Computed values

3C-SiC (F-43m), interstitial Co, charge +1, 2 unpaired electrons, no free-carrier scattering by r2SCAN + T-matrix and Boltzmann transport (remark: this method missed its lab check on dopants that give free carriers; the defect's scattering is probably a little low; leaves out scattering by the defect's spin or reorientation; may not be converged in the phonon mesh; rough, as it's largely extrapolated to long waves) -> κL at 300 K with 1 × 10²¹ defects/cm³ 77.9 W m⁻¹ K⁻¹